Simulation summary

When the U-Ni-Zn compound UNiZn (space group P-62m, #189) is calculated with r2SCAN, the share of sunlight that a flat surface absorbs is 39 %, the transmittance of daylight through a film 200 nm thick is 0.00 %, the plasmonic quality −ε1/ε2 at 555 nm is 0.07 and the reflectance at 555 nm is 57 %.
We ran r2SCAN on chromium titanium nitride (Cr3TiN4) (space group Pm-3m, #221) and found that its share of sunlight that a flat surface absorbs is 57 %, its transmittance of daylight through a film 10 nm thick is 39 %, its plasmonic quality −ε1/ε2 at 633 nm is 0.00, its reflectance at 633 nm is 36 %, its mean ε2 of the transitions between bands from 800 to 2500 nm is 7.5 and its mean absorption of a small sphere in water from 700 to 1350 nm is 12.13 μm² per μm³.
When manganese aluminum carbide (Mn3AlC) (space group Pm-3m, #221) is calculated with r2SCAN, the share of sunlight that a flat surface absorbs is 49 %, the transmittance of daylight through a film 200 nm thick is 0.00 %, the plasmonic quality −ε1/ε2 at 555 nm is 0.00 and the reflectance at 555 nm is 49 %.
We ran r2SCAN on ScCoSn (space group Pnma) and found that its share of sunlight that a flat surface absorbs is 50 %, its transmittance of daylight through a film 200 nm thick is 0.00 %, its plasmonic quality −ε1/ε2 at 555 nm is 0.00 and its reflectance at 555 nm is 44 %.
When hexagonal Co2Ge (space group P63/mmc) is calculated with r2SCAN, the share of sunlight that a flat surface absorbs is 44 %, the transmittance of daylight through a film 200 nm thick is 0.00 %, the plasmonic quality −ε1/ε2 at 555 nm is 0.00 and the reflectance at 555 nm is 50 %.
When barium rhodium oxide (Ba5Rh6O18) (space group Im-3, #204) is calculated with r2SCAN, the share of sunlight that a flat surface absorbs is 73 %, the transmittance of daylight through a film 10 nm thick is 74 %, the plasmonic quality −ε1/ε2 at 633 nm is 0.00, the reflectance at 633 nm is 16 %, the mean ε2 of the transitions between bands from 800 to 2500 nm is 12.0 and the mean absorption of a small sphere in water from 700 to 1350 nm is 12.6 μm² per μm³.
When cobalt boride (CoB) (space group Pnma, #62) (wavelength: 633, thickness: 10) is calculated with r2SCAN, the share of sunlight that a flat surface absorbs is 41 %, the transmittance of daylight through a film 10 nm thick is 20 %, the width of the hyperbolic range of photon energy is 0.00 eV and the contrast of the reflectance between polarisations at 633 nm is 18 points.